[r2SCAN molecular dynamics] α-quartz SiO2(0001) with 9.7 geminal silanols per nm², then modified (added HF: 0.7 per nm²), recoil ejection of SiF(OH) from the surface, kick along the outward normal to the group SiF(OH) as a whole, which has 2 Si-O bonds to the surface and whose Si lies 3.17 Å below the highest atom, 1.44 nm² cell at 0 K, one trajectory after a recoil of 18.82 eV, the departing fragment being the kicked atoms with any ligands that hung on them, less any that have broken away (remark: may be off, as the trajectory didn't conserve energy well): normal-component kinetic energy of the leaving fragment at 7.22 fs = 15.92 eV, normal-component kinetic energy of the leaving fragment at 14.74 fs = 11.29 eV, normal-component kinetic energy of the leaving fragment at 24.45 fs = 6.44 eV, normal-component kinetic energy of the leaving fragment at 38.94 fs = 2.28 eV, normal-component kinetic energy of the leaving fragment at 62.89 fs = 0.87 eV, normal-component kinetic energy of the leaving fragment at 95.36 fs = 0.57 eV
[RPBE on rescaled r2SCAN geometries] Al2Sc (Fd-3m), free-standing 1.09 nm thick (111) film, 9 atomic layers, both faces Al-terminated and cut 1.64 Å above the next Sc layer (remark: not checked against measurements): excess energy with respect to bulk at 0 K with metallic aluminum as the reference for surplus atoms = 0.171 eV atom⁻¹, 0 K surface excess energy per nominal area with a metallic Al reservoir for off-stoichiometric atoms = 0.81 J/m^2
[DFT (r2SCAN)] C (Fd-3m), Al on C's site next to Ge on C's site, charge +1 (remark: such values missed their lab check; one k-point can split like atoms by about 0.3 eV): initial-state contribution to the C 1s XPS binding-energy shift from the pristine crystal, averaged over 3 atoms 1.8 Å from the defect centre = -0.19 eV, initial-state contribution to the C 1s XPS binding-energy shift from the pristine crystal, averaged over 3 atoms 2.5 Å from the defect centre = -0.39 eV, initial-state contribution to the C 1s XPS binding-energy shift from the pristine crystal, averaged over 3 atoms 2.7 Å from the defect centre = 2.01 eV, initial-state contribution to the C 1s XPS binding-energy shift from the pristine crystal, averaged over 2 atoms 3.0 Å from the defect centre = 0.50 eV, initial-state contribution to the C 1s XPS binding-energy shift from the pristine crystal, averaged over 3 atoms 3.1 Å from the defect centre = 1.80 eV, initial-state contribution to the C 1s XPS binding-energy shift from the pristine crystal, averaged over 2 atoms 4.0 Å from the defect centre = 1.00 eV
[DFT (r2SCAN)] ZnSe (F-43m) with Br on 1.56% of the Se sites (3.4×10²⁰ cm⁻³), periodic array of neutral dopants, at the undoped r2SCAN lattice, no spin-orbit coupling (remark: the same calculation in HSE06 missed its lab check): Fermi energy EF above the valence-band maximum (VBM) = 2.702 eV, doping-induced increase in optical bandgap = 0.928 eV, m*_opt (electrons) = 0.303 mₑ, unscreened free-carrier plasma energy = 1.25 eV